Crystal & Symmetry & Case & Theory & Remark & Result \\
\hline
amorphous In-Ga oxide (In:Ga = 2:1) & - & O atom (of a hydroxyl; neighbours In at 2.22 Å (which has 5 O), Ga at 2.22 Å (6 O), In at 2.43 Å (6 O); H at 0.971 Å; 0.97 Å from the defect) at interstitial H (charge +1; as a hydroxyl; nearest metals In at 2.6 Å, Ga at 2.6 Å, In at 2.7 Å, In at 2.8 Å and In at 3.5 Å) & LAK ΔSCF on r2SCAN geometries & a learned potential made the glass; without the cell's charged background, about 0.2 eV higher per unit of positive charge & core-level O 1s binding-energy shift (relative to its element's mean in the defect-free film) 1.80 eV \\
SiO$_{2}$(101) (α-cristobalite, single SiOH: 4.9 nm⁻²) & - & C atom (in C8H17CoN2; bonded to H, N and 2 C; one of 2 alike) of the adsorbed product of the step O-H* + Co(iPr-amd)2 → O-Co(iPr-amd)* + HiPr-amd (iPr-amd = N,N'-diisopropylacetamidinato), surface coverage 0.61 nm⁻² & HSE06 ΔSCF on r2SCAN+rVV10 geometries & its lab check passed, but had no case like this; the product may have lower forms & core-level C 1s binding energy (from the vacuum level of the adsorbate-free surface, calibrated to one measured line) 291.10 eV \\
a single Cu adatom on Pt(111) with a quarter monolayer of O & - & - & r2SCAN+rVV10 & the program warned about an electronic state; the added element's arrangement is assumed & distance to the nearest Pt atom (at its lowest site) 2.46 Å; height above the clean surface's outermost atom (at its lowest site) 0.69 Å; Bader charge (at its lowest site) 0.45 e; magnitude of its Hirshfeld spin moment (at its lowest site) 0.00 μB \\
clean anatase TiO$_{2}$(101) surface & - & C atom (bonded to H and 2 C; one of 5 alike) of intact adsorbed aniline, surface coverage 0.86 nm⁻² & HSE06 ΔSCF on r2SCAN+rVV10 geometries & not checked against measurements & core-level C 1s binding-energy shift (relative to C bonded to H and 2 C in gaseous aniline, a mean over 5 such atoms) 0.15 eV \\
Si(100)-(2×1) passivated with one H per dimer atom (two per dimer) & - & etch step I(g) → I (on its neighbour Si), with the surface's Si-Si (the named bond) parted, and Si-H formed (the first reaction of I• near the Si-Si dimer bond of (*Si)2(*SiH)SiI), surface unit cell of 1.18 nm² & r2SCAN+rVV10 & the etchant has already bound at the start; the saddle may be that of another motion & Si-I distance at the transition state (a bond that the reaction forms) 2.89 Å; lower bound on the transition state's imaginary frequency 31 cm-1 \\
protonolysis of SiI(CH$_{3}$)$_{2}$(N(CH$_{3}$)$_{2}$) by HI in the gas phase, yielding SiI$_{2}$(CH$_{3}$)(N(CH$_{3}$)$_{2}$) and CH$_{4}$ & - & - & ωB97X-D3(BJ) & - & activation entropy at 298 K and 1 bar (from separated reactants, singlet path) -151.5 J/(mol K); zero-point contribution to the activation enthalpy (from separated reactants, singlet path) 10.0 kJ/mol \\
the reaction MoCl5(g) + 11/3 SiH3CH3(g) → MoSi2(s) + 5/3 SiCl3CH3(g) + 9/2 H2(g) + 2 CH4(g) & - & - & rev-vdW-DF2 & this method missed its lab check, putting depositions too far uphill & electronic reaction energy -6.00 eV; reaction free energy with each gas at 1 bar (200 °C) -7.46 eV; reaction free energy with each gas at 1 bar (300 °C) -7.75 eV; reaction free energy with each gas at 1 bar (400 °C) -8.05 eV \\
nitrogen dangling bond with two Al neighbours and one Ga neighbour plus an added F atom, near the interface of Si$_{3}$N$_{4}$ grown on the polar faces of Al$_{0.25}$Ga$_{0.75}$N & - & 1.0 Å from the Si$_{3}$N$_{4}$/N-face Al$_{0.25}$Ga$_{0.75}$N(000$\bar{1}$) interface (interface 2), on the Al$_{0.25}$Ga$_{0.75}$N side & HSE06 & one site in one model; the site was built around H, so may be tight; a lower structure may be missing; a nearby site is lower; a lower state of another sort isn't counted; not checked against measurements & binding energy (positive if bound) relative to a free F atom (charge 0 before and after) 2.70 eV; binding energy (positive if bound) relative to a free F atom (Fermi level at the VBM of Al0.25Ga0.75N) 2.70 eV \\
Au(111) (clean) & - & band of the antisymmetric Si-C stretch of CH3 bonded to Si (mixed with the rock of CH3 bonded to Si; one mode per cell) at the reacting site after the step SiMe3(NMe2) → SiMe3* + NMe2*, 1.2 nm² supercell & rev-vdW-DF2 & not checked against measurements; the real surface's full reconstruction is left out; the product may have lower forms & infrared intensity (per cell, field normal to the surface) 0.0 km/mol \\
gaseous InMe(nPr) & - & name: methyl(propyl)indium & binary-encounter-Bethe (BEB) theory on G0W0 levels//ωB97X-D3(BJ) & not checked against measurements & total electron-impact ionization cross section at 8 eV 0.243 Å²; total electron-impact ionization cross section at 10 eV 0.843 Å²; total electron-impact ionization cross section at 12 eV 1.53 Å²; total electron-impact ionization cross section at 15 eV 3.53 Å²; total electron-impact ionization cross section at 20 eV 7.36 Å²; total electron-impact ionization cross section at 30 eV 12.7 Å² \\
cubic Y2O3 & Ia-3 & F on O's site next to F on O's site, charge +1, spin 1/2, about C1 symmetry, nucleus: O with 4 Y at 2.22 to 2.33 Å, 4.23 Å from the atom with the most spin & HSE06 & this charge is never the stable one & net p spin on the atom (in its PAW sphere) 0.008 electrons \\
N$_{2}$H$_{4}$(ads) → NH$_{2}$NH(ads) + H(ads) on Ru(10$\bar{1}$5) with 2.2 nm⁻² of preadsorbed trimethylenemethane & - & 1.35 nm² cell, tmm: trimethylenemethane & optB88-vdW//rev-vdW-DF2 & the same calculation in rev-vdW-DF2 missed its lab check on clean surfaces' barriers; the layer has a lower arrangement that the search missed; counts from the reactant's rearranged layer; the search may have missed a lower arrangement of the layer & energy of the transition state less that on the clean surface, both relative to the gas 0.11 eV \\
3C-SiC & F$\bar{4}$3m, no. 216 & Si-site Co (CoSi), charge 0, 1 unpaired e⁻, defect conc. 1E20/cm³ & PBEsol (partly with r2SCAN force constants) + T-matrix and Boltzmann transport & the same calculation in r2SCAN missed its lab check; leaves out scattering by the defect's spin or reorientation; rough, as its spin state depends on the k-points; rough, as an atom is too loosely held to be harmonic & reduction of the lattice thermal conductivity at 300 K 82 %; added thermal resistivity at 300 K 9.3 m K/kW \\
aqueous-phase scission of the titanium–oxygen bond in Ti(OH)$_{3}$-OTi(OH)$_{3}$ (a molecular model for TiO$_{2}$) by H$_{3}$PO$_{4}$ & - & no extra explicit waters, [etchant] = 1 mol/L, route where the incoming group first coordinates the metal & PBE0-D3(BJ)/SMD//B3LYP-D4 & this method missed its lab check; the metal has fewer neighbors than in many solids, so may react far more easily than its film; the metal may hold too few waters; ωB97M-V's barriers on metals are below measured ones; forms with a further bridge, which can be much lower, were left out & Gibbs energy barrier at 25 °C (largest rise from the reactants or any minimum reached first) 60.8 kJ/mol; log10 of the Eyring rate per bond in s⁻¹ (25 °C, 1 mol/L of etchant) 2.1 \\
wurtzite ZnO, clean (10$\bar{1}$0) surface & - & ordered monolayer of the thiol C11H24S (R-SH → RS* + H*, R = undecyl, H* on a surface anion), 4.47 molecules/nm², 3 per cell & r2SCAN+rVV10 on rev-vdW-DF2 geometries & not checked against measurements & reaction energy per molecule (from the uncoated surface and the gas, negative if favourable) -2.73 eV \\
aqueous cleavage of the Si-O bond of Si(OSiH3)2(O⁻)-OSiH3 (a cluster model of SiO2 in an alkali) by water (helped by H3PO4) & - & 3 additional explicit H₂O, etchant at 1 mol L⁻¹, associative reaction path & ωB97M-V/SMD//B3LYP-D4 & this method missed its lab check & gas-phase electronic part of the Gibbs energy barrier at 25 °C 38.7 kJ/mol; continuum solvation part of the Gibbs energy barrier at 25 °C 9.4 kJ/mol; zero-point part of the Gibbs energy barrier at 25 °C -5.3 kJ/mol; thermal enthalpy part of the Gibbs energy barrier at 25 °C -6.3 kJ/mol; entropic (-TΔS) part of the Gibbs energy barrier at 25 °C 17.9 kJ/mol \\